Calculated properties

With r²SCAN+rVV10, we obtain for BaCaRh2Si2 (P4mm) a magnetization M of 0.06 Bohr magnetons per atom.

Calculations on BiO8PuY2 (Cmmm) with r2SCAN yield a magnetization M of 0.00 Bohr magnetons per atom.

With r²SCAN+U, we obtain for CdCr4CuO8 (I-4m2) a magnetization M of 0.00 Bohr magnetons per atom.

With r2SCAN, we obtain for HfMgSc4 (P4/mmm) a magnetization M of 0.00 Bohr magnetons per atom.

Calculations on EuN2SrZn (I4mm) with r2SCAN yield a magnetization M of 1.40 Bohr magnetons per atom.

Calculations on PuRb2Se4Y (P2/m) with r²SCAN+rVV10 yield a magnetization M of 0.62 Bohr magnetons per atom.

Calculations on Ba2CoRhO6 (I4/mmm) with r²SCAN+U yield a magnetization M of 0.60 Bohr magnetons per atom.

With r²SCAN+U+rVV10, we obtain for AuCl12Mn5 (C2/m) a magnetization M of 0.00 Bohr magnetons per atom.

With r²SCAN+U, we obtain for Mg6FeO8 (Fm-3m) a magnetization M of 0.00 Bohr magnetons per atom.

Calculations on AlLa4OSn (Cmcm) with r2SCAN yield a magnetization M of 0.08 Bohr magnetons per atom.

With r2SCAN, we obtain for As2Hf6Mn (P-62m) a magnetization M of 0.00 Bohr magnetons per atom.

Calculations on CaMoO3 (P21/c) with r²SCAN+U yield a magnetization M of 0.00 Bohr magnetons per atom.

With r2SCAN, we obtain for Fe2Rh5W (I4/mmm) a magnetization M of 0.00 Bohr magnetons per atom.

Calculations on Au5Ba8Sr (C2/m) with r2SCAN yield a magnetization M of 0.02 Bohr magnetons per atom.

Calculations on Ti6CoSn2 (P-62m) with r2SCAN yield a magnetization M of 0.00 Bohr magnetons per atom.

Calculations on AlGe2Y3 (Pnma) with r2SCAN yield a magnetization M of 0.08 Bohr magnetons per atom.

Calculations on MnO4Ti (P21/c) with r²SCAN+U yield a magnetization M of 0.00 Bohr magnetons per atom.

With r2SCAN, we obtain for Na2S4SrU (I-4m2) a magnetization M of 0.25 Bohr magnetons per atom.

Calculations on BiCe3Cl4O4 (Pmm2) with r²SCAN+U yield a magnetization M of 0.25 Bohr magnetons per atom.

Calculations on BiCo2Y5 (I4/mcm) with r2SCAN yield a magnetization M of 0.00 Bohr magnetons per atom.

With r2SCAN, we obtain for NiIr (P4/mmm) a magnetization M of 0.00 Bohr magnetons per atom.

With r2SCAN, we obtain for A-site-ordered spinel Cr4InLiS8 a magnetization M of 0.86 Bohr magnetons per atom.

Calculations on CuNNi2Rh (P4/mmm) with r2SCAN yield a magnetization M of 0.07 Bohr magnetons per atom.

Calculations on Ca2Sc3Sn4 (P21/c) with r2SCAN yield a magnetization M of 0.10 Bohr magnetons per atom.